Relaxed structures from a DFT study of Ru on Si's site at the 90° Shockley partial in Si (Fd-3m)

They can include metastable forms and reference structures, such as a clean host or a free molecule. Learned potentials proposed many of the starting structures, and made any amorphous part.

The defect in the dipole's cell (RuSi575), relaxed in r2SCAN:
576
Lattice="18.8602 -18.9094 0.0129 21.0645 18.9094 -0.0214 0 0 15.3992" pbc="T T T"
Si 19.64 -16.15 0.018
Si 21.827 -15.346 0.021
Si 15.073 -12.995 0.014
Si 21.736 -12.987 0.016
Si 17.294 -12.2 0.017
Si 23.92 -12.16 0.014
Si 10.551 -9.864 0.018
Si 17.261 -9.835 0.012
Si 23.891 -9.819 0.012
Si 19.482 -9.047 0.021
Si 19.519 -6.69 0.01
Si 26.127 -6.698 0.001
Si 8.259 -5.884 0.01
Si 15.07 -5.896 0.005
Si 21.747 -5.902 0.01
Si 28.339 -5.932 0.023
Si 28.384 -3.587 0.031
Si 15.169 -3.531 0.004
Si 21.854 -3.543 0.009
Si 3.679 -2.758 0.02
Si 17.444 -2.762 0.006
Si 24.088 -2.753 0.001
Si 17.741 -0.41 0.015
Si 1.082 0.396 0.029
Si 19.979 0.396 -0.005
Si 20.261 2.746 0.007
Si 34.017 2.707 0.014
Si 7.339 2.791 0.001
Si 13.744 2.894 0.017
Si 29.334 3.431 0.046
Si 22.511 3.543 0.006
Si 36.226 3.55 0.005
Si 15.954 3.604 0.007
Si 29.364 5.829 0.022
Si 16.015 5.94 0.01
Si 22.618 5.902 0.004
Si 31.611 6.644 0
Si 18.226 6.71 0.003
Si 24.863 6.677 0.007
Si 24.893 9.044 0.004
Si 11.642 9.062 -0.01
Si 18.247 9.056 0.005
Si 13.848 9.825 0.025
Si 20.455 9.849 -0.001
Si 27.129 9.828 0.015
Si 20.421 12.204 -0.003
Si 27.103 12.204 0.002
Si 16.02 12.941 -0.011
Si 22.63 12.995 -0.005
Si 22.536 15.354 -0.007
Si 18.104 16.134 -0.011
Si 3.348 -0.399 0.081
Si 7.629 0.428 0.071
Si 13.826 12.158 0.058
Si 30.598 -2.854 0.157
Si 13.35 0.612 0.263
Si 31.137 -0.61 0.662
Si 11.135 0.616 1.254
Si 33.341 -0.604 1.662
Si 11.72 -3.424 1.806
Si 10.578 2.868 1.76
Si 16.325 -16.146 1.942
Si 18.525 -15.345 1.943
Si 18.424 -12.989 1.937
Si 25.023 -12.959 1.924
Si 13.901 -12.252 1.939
Si 20.625 -12.194 1.946
Si 13.897 -9.861 1.931
Si 27.186 -9.819 1.907
Si 16.142 -9.058 1.939
Si 29.404 -9.096 1.926
Si 9.433 -9.041 1.943
Si 22.798 -9.037 1.946
Si 29.4 -6.776 1.933
Si 16.165 -6.686 1.94
Si 22.835 -6.69 1.933
Si 9.435 -6.637 1.93
Si 18.412 -5.922 1.938
Si 25.05 -5.908 1.926
Si 11.687 -5.824 1.869
Si 25.142 -3.557 1.928
Si 4.833 -3.535 1.949
Si 18.522 -3.55 1.944
Si 33.748 -2.895 1.929
Si 20.771 -2.754 1.931
Si 14.058 -2.701 1.908
Si 21.048 -0.402 1.914
Si 27.613 -0.428 1.884
Si 23.319 0.389 1.864
Si 37.709 0.403 1.915
Si 23.622 2.739 1.919
Si 4.075 2.76 1.934
Si 16.967 2.754 1.937
Si 32.735 3.387 1.931
Si 19.194 3.545 1.933
Si 25.916 3.489 1.916
Si 6.226 3.608 1.905
Si 12.712 3.73 1.921
Si 32.724 5.803 1.922
Si 19.297 5.901 1.929
Si 25.989 5.867 1.921
Si 12.734 6.037 1.931
Si 14.949 6.738 1.935
Si 21.522 6.697 1.928
Si 8.341 6.768 1.862
Si 28.268 9.028 1.938
Si 14.953 9.066 1.946
Si 21.555 9.057 1.927
Si 17.152 9.848 1.929
Si 23.78 9.845 1.926
Si 17.116 12.191 1.928
Si 23.755 12.21 1.924
Si 19.309 12.988 1.923
Si 25.979 13.008 1.927
Si 19.211 15.339 1.915
Si 21.396 16.143 1.916
Si 21.081 18.502 1.926
Si 20.574 -9.827 1.972
Si 31.592 -6.011 2.021
Si 27.358 -2.785 1.958
Si 7.057 -2.706 1.956
Si 14.53 -0.373 2.01
Si 4.478 0.414 2
Si 16.748 0.399 1.962
Si 30.386 2.646 2.032
Si 28.251 6.628 1.96
Si 31.575 -3.686 2.09
Si 6.792 -0.339 2.107
Si 29.81 0.339 2.323
Si 11.234 -0.342 3.462
Si 34.253 0.339 3.678
Si 9.467 3.683 3.695
Si 26.089 -9.07 3.839
Si 12.779 -9.031 3.847
Si 12.793 -6.631 3.825
Si 24.077 -2.759 3.848
Si 10.659 -2.649 3.754
Si 24.296 -0.405 3.824
Si 36.565 -0.417 3.785
Si 1.103 0.405 3.846
Si 26.514 0.37 3.776
Si 33.99 2.707 3.829
Si 13.685 2.783 3.828
Si 22.524 3.539 3.845
Si 36.216 3.536 3.836
Si 22.629 5.903 3.847
Si 9.449 6.008 3.764
Si 24.876 6.682 3.844
Si 24.91 9.059 3.846
Si 20.412 12.194 3.848
Si 27.146 12.252 3.847
Si 22.62 12.985 3.846
Si 22.518 15.342 3.841
Si 18.108 16.146 3.838
Si 19.647 -16.145 3.869
Si 21.833 -15.343 3.871
Si 15.071 -13.003 3.858
Si 21.733 -12.994 3.863
Si 17.305 -12.209 3.861
Si 23.924 -12.194 3.857
Si 10.55 -9.871 3.863
Si 23.891 -9.852 3.855
Si 17.305 -9.831 3.858
Ru 19.487 -9.057 3.859
Si 19.524 -6.743 3.857
Si 26.091 -6.742 3.85
Si 28.306 -6.04 3.854
Si 15.055 -5.871 3.864
Si 21.745 -5.91 3.856
Si 8.322 -5.804 3.864
Si 28.331 -3.733 3.864
Si 21.851 -3.551 3.852
Si 34.817 -3.611 3.88
Si 15.128 -3.494 3.87
Si 8.31 -3.389 3.854
Si 3.654 -2.767 3.864
Si 17.422 -2.748 3.867
Si 3.334 -0.406 3.87
Si 17.725 -0.397 3.922
Si 13.431 0.425 3.901
Si 19.996 0.395 3.872
Si 20.273 2.747 3.855
Si 26.987 2.698 3.877
Si 7.294 2.893 3.857
Si 15.902 3.553 3.857
Si 29.357 5.821 3.916
Si 15.993 5.905 3.859
Si 31.61 6.634 3.855
Si 18.208 6.688 3.853
Si 11.642 6.773 3.852
Si 18.236 9.038 3.851
Si 11.637 9.093 3.859
Si 13.855 9.816 3.878
Si 20.445 9.838 3.852
Si 27.15 9.859 3.855
Si 13.84 12.139 3.91
Si 16.018 12.956 3.862
Si 30.464 -2.871 4.025
Si 29.324 3.422 3.979
Si 7.703 0.602 4.123
Si 29.908 -0.619 4.531
Si 9.907 0.607 5.124
Si 27.695 -0.615 5.522
Si 10.445 2.851 5.628
Si 20.563 -9.839 5.749
Si 11.71 -3.434 5.739
Si 33.414 -0.43 5.713
Si 37.696 0.395 5.704
Si 8.355 6.748 5.714
Si 21.102 18.51 5.743
Si 16.3 -16.155 5.787
Si 18.508 -15.357 5.793
Si 18.413 -12.999 5.791
Si 25.022 -12.944 5.795
Si 13.944 -12.205 5.783
Si 20.617 -12.205 5.781
Si 13.92 -9.83 5.768
Si 27.193 -9.828 5.76
Si 22.787 -9.055 5.767
Si 29.398 -9.065 5.795
Si 9.431 -9.047 5.789
Si 16.162 -9.044 5.781
Si 16.179 -6.681 5.779
Si 22.817 -6.712 5.781
Si 29.396 -6.743 5.802
Si 9.434 -6.646 5.786
Si 31.601 -6.001 5.844
Si 18.424 -5.92 5.78
Si 25.027 -5.942 5.776
Si 11.681 -5.832 5.763
Si 4.818 -3.552 5.78
Si 18.536 -3.553 5.775
Si 25.09 -3.608 5.778
Si 27.299 -2.897 5.769
Si 20.783 -2.754 5.778
Si 33.704 -2.793 5.783
Si 7.027 -2.709 5.771
Si 14.018 -2.696 5.818
Si 21.065 -0.403 5.789
Si 4.317 0.407 5.822
Si 16.59 0.405 5.845
Si 23.304 0.402 5.772
Si 16.955 2.748 5.784
Si 4.078 2.772 5.783
Si 23.601 2.752 5.78
Si 19.19 3.538 5.776
Si 25.875 3.526 5.781
Si 32.86 3.508 5.786
Si 6.235 3.63 5.801
Si 12.658 3.584 5.754
Si 12.702 5.929 5.762
Si 19.295 5.898 5.777
Si 25.973 5.893 5.78
Si 32.787 5.882 5.774
Si 14.915 6.695 5.785
Si 21.523 6.688 5.773
Si 28.23 6.664 5.81
Si 14.936 9.035 5.8
Si 21.555 9.048 5.774
Si 28.259 9.049 5.787
Si 17.143 9.816 5.777
Si 23.781 9.833 5.772
Si 17.12 12.158 5.773
Si 23.75 12.198 5.768
Si 19.305 12.987 5.771
Si 25.971 12.993 5.77
Si 19.215 15.345 5.766
Si 21.403 16.147 5.767
Si 31.579 -3.679 5.897
Si 6.526 -0.374 5.883
Si 14.266 -0.335 5.947
Si 30.637 2.679 5.888
Si 31.23 0.37 6.175
Si 9.814 -0.373 7.309
Si 26.777 0.331 7.538
Si 10.408 -2.681 7.596
Si 24.454 -0.411 7.64
Si 34.517 0.372 7.602
Si 9.464 3.676 7.588
Si 9.44 5.999 7.641
Si 19.64 -16.15 7.718
Si 21.827 -15.346 7.717
Si 15.073 -12.995 7.715
Si 21.736 -12.987 7.712
Si 17.294 -12.2 7.716
Si 23.92 -12.16 7.71
Si 10.552 -9.864 7.715
Si 17.261 -9.836 7.713
Si 23.89 -9.819 7.704
Si 12.789 -9.051 7.697
Si 19.482 -9.047 7.702
Si 26.1 -9.037 7.682
Si 12.815 -6.666 7.675
Si 19.519 -6.691 7.712
Si 26.127 -6.698 7.7
Si 8.259 -5.884 7.71
Si 15.07 -5.896 7.705
Si 21.747 -5.902 7.707
Si 28.339 -5.932 7.722
Si 28.384 -3.587 7.73
Si 34.807 -3.633 7.684
Si 8.185 -3.51 7.698
Si 15.169 -3.531 7.704
Si 21.853 -3.543 7.708
Si 3.679 -2.758 7.72
Si 17.444 -2.762 7.703
Si 24.088 -2.753 7.7
Si 17.741 -0.41 7.711
Si 36.726 -0.41 7.663
Si 1.082 0.397 7.73
Si 19.979 0.396 7.694
Si 20.261 2.746 7.705
Si 27.026 2.692 7.667
Si 34.017 2.706 7.714
Si 7.339 2.791 7.701
Si 13.744 2.894 7.716
Si 29.334 3.431 7.746
Si 22.511 3.543 7.705
Si 36.226 3.549 7.704
Si 15.954 3.604 7.706
Si 29.364 5.829 7.721
Si 16.015 5.94 7.709
Si 22.618 5.902 7.704
Si 31.611 6.644 7.698
Si 11.645 6.74 7.683
Si 18.226 6.71 7.703
Si 24.863 6.677 7.707
Si 24.893 9.044 7.703
Si 11.642 9.062 7.691
Si 18.247 9.056 7.705
Si 13.848 9.825 7.725
Si 20.455 9.849 7.699
Si 27.128 9.828 7.714
Si 20.421 12.204 7.696
Si 27.103 12.204 7.701
Si 16.02 12.941 7.689
Si 22.63 12.995 7.695
Si 22.536 15.354 7.693
Si 18.104 16.134 7.689
Si 3.348 -0.399 7.781
Si 7.629 0.428 7.771
Si 13.826 12.158 7.758
Si 30.597 -2.855 7.857
Si 13.349 0.612 7.963
Si 31.136 -0.61 8.361
Si 11.135 0.616 8.954
Si 33.34 -0.606 9.361
Si 11.72 -3.424 9.505
Si 10.578 2.868 9.46
Si 16.325 -16.146 9.642
Si 18.525 -15.344 9.644
Si 18.422 -12.988 9.638
Si 25.022 -12.958 9.622
Si 13.898 -12.254 9.638
Si 20.629 -12.196 9.635
Si 13.893 -9.862 9.63
Si 20.596 -9.842 9.63
Si 27.181 -9.819 9.605
Si 16.133 -9.062 9.639
Si 29.401 -9.096 9.625
Si 9.432 -9.041 9.642
Si 22.802 -9.041 9.632
Si 29.4 -6.776 9.633
Si 16.167 -6.686 9.64
Si 22.834 -6.691 9.631
Si 9.435 -6.637 9.63
Si 18.414 -5.908 9.637
Si 25.049 -5.909 9.625
Si 11.687 -5.824 9.569
Si 25.141 -3.557 9.627
Si 4.833 -3.535 9.649
Si 18.519 -3.544 9.641
Si 33.748 -2.896 9.628
Si 20.77 -2.752 9.63
Si 14.058 -2.701 9.608
Si 21.047 -0.4 9.613
Si 27.612 -0.429 9.584
Si 23.319 0.39 9.563
Si 37.709 0.403 9.614
Si 23.622 2.739 9.618
Si 4.074 2.762 9.633
Si 16.968 2.754 9.636
Si 32.733 3.386 9.63
Si 19.194 3.545 9.633
Si 25.916 3.489 9.615
Si 6.225 3.609 9.604
Si 12.712 3.73 9.621
Si 32.722 5.801 9.621
Si 19.297 5.901 9.629
Si 25.989 5.867 9.621
Si 12.734 6.037 9.631
Si 14.949 6.738 9.635
Si 21.522 6.697 9.628
Si 8.34 6.768 9.561
Si 28.268 9.028 9.637
Si 14.952 9.066 9.646
Si 21.555 9.057 9.627
Si 17.152 9.848 9.629
Si 23.781 9.845 9.626
Si 17.116 12.191 9.627
Si 23.755 12.21 9.623
Si 19.308 12.988 9.622
Si 25.979 13.008 9.626
Si 19.21 15.339 9.614
Si 21.396 16.143 9.616
Si 21.081 18.502 9.626
Si 31.592 -6.011 9.721
Si 27.357 -2.786 9.657
Si 7.057 -2.706 9.656
Si 14.53 -0.373 9.709
Si 4.478 0.415 9.7
Si 16.749 0.399 9.66
Si 30.385 2.645 9.731
Si 28.252 6.628 9.66
Si 31.574 -3.687 9.79
Si 6.791 -0.339 9.806
Si 29.809 0.338 10.022
Si 11.234 -0.342 11.162
Si 34.252 0.336 11.378
Si 9.467 3.684 11.395
Si 26.086 -9.069 11.539
Si 12.776 -9.031 11.546
Si 26.092 -6.742 11.55
Si 12.793 -6.631 11.524
Si 24.076 -2.759 11.548
Si 10.66 -2.649 11.453
Si 24.295 -0.405 11.524
Si 36.565 -0.417 11.484
Si 1.102 0.405 11.546
Si 26.513 0.369 11.475
Si 33.987 2.703 11.528
Si 13.685 2.783 11.527
Si 22.525 3.54 11.544
Si 36.21 3.532 11.536
Si 22.629 5.904 11.547
Si 9.448 6.009 11.464
Si 24.877 6.683 11.543
Si 24.911 9.059 11.545
Si 20.413 12.194 11.548
Si 27.146 12.251 11.546
Si 22.62 12.985 11.546
Si 22.518 15.342 11.541
Si 18.107 16.146 11.538
Si 19.647 -16.146 11.569
Si 21.832 -15.341 11.57
Si 15.065 -13.011 11.558
Si 21.733 -12.99 11.562
Si 17.288 -12.213 11.561
Si 23.924 -12.193 11.557
Si 10.547 -9.871 11.563
Si 23.886 -9.851 11.555
Si 17.261 -9.848 11.559
Si 19.485 -9.06 11.558
Si 19.521 -6.701 11.556
Si 28.307 -6.04 11.554
Si 15.055 -5.87 11.563
Si 21.745 -5.905 11.556
Si 8.322 -5.804 11.564
Si 28.33 -3.733 11.563
Si 21.849 -3.55 11.552
Si 34.816 -3.611 11.58
Si 15.128 -3.493 11.569
Si 8.31 -3.388 11.554
Si 3.654 -2.766 11.564
Si 17.422 -2.743 11.566
Si 3.334 -0.405 11.57
Si 17.724 -0.394 11.621
Si 13.431 0.425 11.601
Si 19.996 0.396 11.572
Si 20.273 2.748 11.554
Si 26.986 2.697 11.576
Si 7.293 2.894 11.556
Si 15.903 3.551 11.557
Si 29.357 5.82 11.615
Si 15.993 5.904 11.559
Si 31.608 6.634 11.554
Si 18.208 6.687 11.552
Si 11.641 6.773 11.552
Si 18.237 9.038 11.55
Si 11.634 9.093 11.558
Si 13.853 9.816 11.578
Si 20.445 9.838 11.552
Si 27.151 9.859 11.554
Si 13.84 12.139 11.61
Si 16.018 12.956 11.562
Si 30.464 -2.871 11.725
Si 29.324 3.421 11.679
Si 7.703 0.603 11.823
Si 29.908 -0.62 12.23
Si 9.907 0.608 12.823
Si 27.694 -0.616 13.222
Si 10.445 2.852 13.327
Si 11.71 -3.434 13.439
Si 33.414 -0.431 13.413
Si 37.696 0.395 13.404
Si 8.354 6.749 13.415
Si 21.102 18.51 13.442
Si 16.3 -16.155 13.486
Si 18.507 -15.356 13.492
Si 18.412 -12.997 13.49
Si 25.02 -12.943 13.497
Si 13.941 -12.206 13.483
Si 20.62 -12.207 13.49
Si 20.585 -9.852 13.49
Si 13.915 -9.83 13.469
Si 27.189 -9.828 13.461
Si 22.792 -9.059 13.481
Si 29.396 -9.065 13.495
Si 9.43 -9.047 13.49
Si 16.15 -9.048 13.481
Si 16.181 -6.681 13.478
Si 22.816 -6.713 13.482
Si 29.396 -6.743 13.502
Si 9.434 -6.646 13.485
Si 31.601 -6.002 13.543
Si 18.426 -5.906 13.48
Si 25.027 -5.944 13.476
Si 11.681 -5.832 13.463
Si 4.818 -3.552 13.48
Si 25.089 -3.609 13.478
Si 18.533 -3.548 13.478
Si 27.298 -2.898 13.468
Si 20.783 -2.752 13.479
Si 33.703 -2.794 13.483
Si 7.027 -2.709 13.47
Si 14.019 -2.695 13.518
Si 21.065 -0.402 13.49
Si 4.317 0.409 13.522
Si 16.59 0.404 13.546
Si 23.304 0.403 13.472
Si 16.956 2.747 13.485
Si 4.078 2.774 13.483
Si 23.601 2.752 13.48
Si 19.19 3.538 13.476
Si 25.875 3.526 13.481
Si 32.859 3.507 13.486
Si 6.235 3.631 13.501
Si 12.658 3.584 13.454
Si 12.702 5.929 13.462
Si 19.296 5.897 13.477
Si 25.973 5.893 13.479
Si 32.785 5.881 13.474
Si 14.915 6.695 13.484
Si 21.524 6.688 13.473
Si 28.23 6.664 13.51
Si 14.936 9.034 13.499
Si 21.555 9.048 13.473
Si 28.259 9.049 13.487
Si 17.143 9.816 13.476
Si 23.781 9.833 13.472
Si 17.12 12.158 13.473
Si 23.75 12.198 13.468
Si 19.305 12.987 13.471
Si 25.971 12.992 13.47
Si 19.215 15.345 13.465
Si 21.403 16.146 13.466
Si 31.578 -3.679 13.597
Si 6.526 -0.374 13.583
Si 14.267 -0.334 13.646
Si 30.635 2.678 13.588
Si 31.229 0.37 13.875
Si 9.814 -0.373 15.009
Si 26.777 0.331 15.238
Si 10.408 -2.681 15.296
Si 24.454 -0.411 15.339
Si 34.517 0.372 15.301
Si 9.464 3.676 15.287
Si 9.441 5.999 15.341
Si 12.788 -9.051 15.397
Si 26.101 -9.037 15.388
Si 12.814 -6.666 15.374
Si 34.807 -3.633 15.384
Si 8.185 -3.51 15.398
Si 36.726 -0.41 15.362
Si 27.026 2.692 15.366
Si 11.645 6.74 15.382
